Simulation summary

Calculations on the reaction AlH3(NMe3) → AlH2(NMe3)* + H* (AlH3(NMe3) = trihydrido(trimethylamine)aluminium) at a full inhibitor layer of butanethiol (bound by BuSH → C4H9S* + ½ H2; 6.1 per nm²) on clean Cu(111) (1.48 nm² periodic slab, gas held at 10 Pa) with transition-state theory on r²SCAN+rVV10 (remark: not checked against measurements; a surface atom is drawn up, over an unknown barrier; from a constrained structure, not a true saddle; with estimated vibrations) yield a lg(A/s⁻¹) for the forward reaction of the adsorbed reactant, T = 250 °C of 12.3 and a log10 of the forward rate constant from the adsorbed state (s⁻¹) at 250 °C of -20.7.
With transition-state theory on r²SCAN+rVV10, we obtain for the reaction [C8H20NSi]* + HfCp(NMe2)3 → NMe2* + [C8H20NSi]Hf(C5H5)(NMe2)2* (HfCp(NMe2)3 = (cyclopentadienyl)tris(dimethylamido)hafnium) at a full inhibitor layer of butyl(dimethylamino)dimethylsilane (bound by SiMe2(nBu)(NMe2) → SiC8H20N* + ½ H2; 1.9 per nm²) on clean Ru(0001) (1.57 nm² periodic slab, gas held at 10 Pa) (remark: not checked against measurements; from a constrained structure, not a true saddle; with estimated vibrations) a lg(A/s⁻¹) for the forward reaction of the adsorbed reactant, T = 250 °C of 8.4 and a log10 of the forward rate constant from the adsorbed state (s⁻¹) at 250 °C of -18.1.
With transition-state theory on r²SCAN+rVV10, we obtain for the reaction O-H* + Hf(NMe2)4 → O-Hf(NMe2)3* + HNMe2 (Hf(NMe2)4 = tetrakis(dimethylamido)hafnium) at a full inhibitor layer of 1-hexyne (bound by BuCCH + OH* → C6H9* + H2O; 5.0 per nm²) on amorphous HfO$_2$ with 6.7 OH per 100 Å² of surface (1.19 nm² periodic slab, gas held at 10 Pa) (remark: not checked against measurements; from a constrained structure, not a true saddle; one patch of a glass that a learned potential made; with estimated vibrations) a lg(A/s⁻¹) for the forward reaction of the adsorbed reactant, T = 250 °C of 9.9 and a log10 of the forward rate constant from the adsorbed state (s⁻¹) at 250 °C of -42.1.
Calculations on the reaction RuCpEt(CO)2 → Ru(C5H5)(CO)2* + Et* (RuCpEt(CO)2 = dicarbonyl(cyclopentadienyl)(ethyl)ruthenium) at a full inhibitor layer of butanethiol (bound by BuSH → C4H9S* + ½ H2; 5.6 per nm²) on bare TiN(100) (1.78 nm² cell, gas at 10 Pa) with transition-state theory on r²SCAN+rVV10 (remark: not checked against measurements; from a constrained structure, not a true saddle; its electronic state is in doubt; the reference layer relaxed to a lower form; with estimated vibrations) yield a lg(A/s⁻¹) for the forward reaction of the adsorbed reactant, T = 250 °C of 13.7 and a log10 of the forward rate constant from the adsorbed state (s⁻¹) at 250 °C of -39.0.
With transition-state theory on r²SCAN+rVV10, we obtain for the reaction Hf(MeCp)2Me(OMe) → Hf(MeCp)2(OMe)* + Me* (Hf(MeCp)2Me(OMe) = methoxo(methyl)bis(methylcyclopentadienyl)hafnium) at a full inhibitor layer of butanethiol (bound by BuSH → C4H9S* + ½ H2; 6.1 per nm²), less one molecule per cell, on clean W(110) (1.48 nm² periodic slab, gas held at 10 Pa) (remark: not checked against measurements; from a constrained structure, not a true saddle; the reference layer relaxed to a lower form; with estimated vibrations) a lg(A/s⁻¹) for the forward reaction of the adsorbed reactant, T = 250 °C of 9.7 and a log10 of the forward rate constant from the adsorbed state (s⁻¹) at 250 °C of -46.0.